Calculated properties

Compound  Symmetry  Case  lab value  Method  Remark  Computed energy band gap [eV]
Pb3HgSTe3  No. 160  -  -  mTASK  -  0.5
ScAgS2  No. 5  -  -  rVV10  -  0.9
Y5B  No. 166  -  -  OFR2  -  0.0
Li2CdSiSe2STe  No. 8  -  -  r²SCAN  -  2.1
AgCaAsS4  I-4  -  -  GW (G₀W₀@r2SCAN)  -  3.1
In3Al2As5  Imm2  on the lattice of In3Al2P5  -  r²SCAN  -  1.6
L12 TiAl3  Pm-3m  +1% uniaxial strain along [110], other dimensions held  unstrained TiAl3 (phase not stated): band gap 0 eV (metallic, no gap)  GW (G₀W₀@PBE)  -  0.0
InAl3N3P  No. 6  -  -  r2SCANh  -  0.8
MnAu2Ga  No. 225  under uniaxial strain of +1.2% in the [110] direction  -  BLYP  -  0.0
CaAg2TiS4  No. 82  -  -  HSE06  -  2.3
Mo2CrS2Se4  No. 156  -  -  PBEsol+SOC  not the ground state; doubtful  0.0
Rb2AgAsF6  No. 225  -  -  DD-r2SCANH  -  5.6
Hf4InC2Se  No. 187  -  -  r2SCAN+rVV10  -  0.0
BaMg2Cu2  No. 139  under uniaxial strain of -0.75% in the [001] direction  -  r²SCAN  -  0.0
CuAgO  Cmcm  -  -  LDA  -  0.7
La2W4SiGe3C2  No. 107  under uniaxial strain of -0.8% in the [110] direction  -  rMS-RPBEl  -  0.0
Ga2TeS  No. 186  (0001) biaxial strain, ε = +2.4%  -  HSE06+D3  -  1.3
CrNi4  No. 87  -  -  LAK  -  0.0
cupric selenite  No. 2  -  CuSeO3 (phase not stated): band gap 3.9 eV  HSE06+D3(BJ)  not the ground state  3.0
Ni3O4  No. 65  -  -  optB86b-vdW+SOC  not the ground state; doubtful  0.0
BeZn3Se4  No. 121  -  -  HSE06  -  2.9
lithium iodide  No. 164  +1% strain along [1-100], no Poisson relaxation  unstrained LiI (rock salt, Fm-3m): band gap 6.1 eV (mostly low-temperature values)  DD-r2SCANH  -  6.7
ScZrNi2  No. 38  -  -  HSEsol+SOC  -  0.0
rhombohedral KIO3  R3m  -  KIO3 (P1): optical gap 4.02 eV (single crystal, 298 K, optical absorption edge)  SCAN+rVV10  -  2.4